Simulation summary

Be at an Pd site in a-Pd$_{80}$Si$_{20}$, mean of the per-site values / PBEsol on r2SCAN geometries (remark: not checked against measurements; a learned potential made the glass; some hops differ from the host atom's; only 2 sites gave a value; sites were chosen for an easy hop of the host's atom) / binding energy to a neighbouring Pd vacancy (positive if they attract) -0.10 eV